* Sm2SnSb [R-3m]: r²SCAN average energy of a set of vacancies 2.10 eV